Calculated properties

In experiments on unstrained ZrO2 (tetragonal, P42/nmc), the band gap is 5.8 eV. According to HSE06@PBE, ZrO2 (space group No. 137) (-1.5% biaxial strain parallel to (001)) has a calculated band gap of 6.17 eV.